Simulation summary

| Compound | Space group | Case | Method | Result |
|---|---|---|---|---|
| tetragonal YPt$_3$Ga$_4$ | P4/mmm | - | HSE06 | density of states within about 0.2 eV of the Fermi energy 0.385 states/eV per atom |
| trigonal Sc$_3$HfGa$_2$C$_2$ | P3m1 | - | PBEsol | density of states within about 0.2 eV of the Fermi energy 0.523 states/eV per atom; G$_H$ 69.32 GPa; modulus of elasticity (Hill average) 170.9 GPa; C$_{11}$ 215.8 GPa; C$_{12}$ 65.81 GPa; C$_{13}$ 48.44 GPa |
| hexagonal ZnRh$_3$ | P$\bar{6}$m2 | - | PBEsol | density of states within about 0.2 eV of the Fermi energy 1.198 states/eV per atom; avg. Fermi velocity v$_F$ 3.276 10⁵ m/s; directionally averaged bare plasma frequency 5.808 eV; basal-plane Drude plasma energy ħω_p 6.460 eV; free-carrier plasma energy in the c direction 4.211 eV; orientation-averaged ρλ product 6.365 10⁻¹⁶ Ω m² |
| SnGe3 | Cmcm | - | LDA | density of states within about 0.2 eV of the Fermi energy 0.044 states/eV per atom |
| tetragonal MgNi | P4/mmm | - | HSE06 | density of states within about 0.2 eV of the Fermi energy 0.294 states/eV per atom; avg. Fermi velocity v$_F$ 8.048 10⁵ m/s |
| tetragonal Ta$_3$W$_2$Cu | P4/mmm | - | r2SCAN+rVV10 | density of states within about 0.2 eV of the Fermi energy 0.913 states/eV per atom |
| Ti6ZnSi | Pm-3 | - | r²SCAN | density of states within about 0.2 eV of the Fermi energy 1.052 states/eV per atom |
| cubic SrLaPdIn | F$\bar{4}$3m | - | r²SCAN | density of states within about 0.2 eV of the Fermi energy 0.769 states/eV per atom; avg. Fermi velocity v$_F$ 4.207 10⁵ m/s; directionally averaged bare plasma frequency 4.052 eV; orientation-averaged ρλ product 15.77 10⁻¹⁶ Ω m² |
| cubic Sn$_3$InO | Pm$\bar{3}$m | +1% isotropic strain within the (001) plane | PBEsol | density of states within about 0.2 eV of the Fermi energy 0.393 states/eV per atom; strain-induced change in total energy 1.595 meV/atom; average in-plane stress (σ$_{xx}$ + σ$_{yy}$)/2 (tensile > 0) 1.146 GPa |
| trigonal Ge$_2$SSe$_2$Te | P3m1 | - | LDA | density of states within about 0.2 eV of the Fermi energy 0.419 states/eV per atom |
| trigonal NbMo$_2$Se$_2$Te$_4$ | P3m1 | -1.5% isotropic strain within the (0001) plane | r2SCAN+rVV10 | density of states within about 0.2 eV of the Fermi energy 0.510 states/eV per atom; strain-induced change in total energy 5.497 meV/atom; average in-plane stress (σ$_{xx}$ + σ$_{yy}$)/2 (tensile > 0) -2.516 GPa |
| tetragonal Ti$_2$Ag$_4$Ni$_2$B | I4/mmm | - | r2SCAN+rVV10 | density of states within about 0.2 eV of the Fermi energy 0.784 states/eV per atom; spin polarization around the Fermi energy 49.35 %; maximum site-projected spin moment 1.444 μB |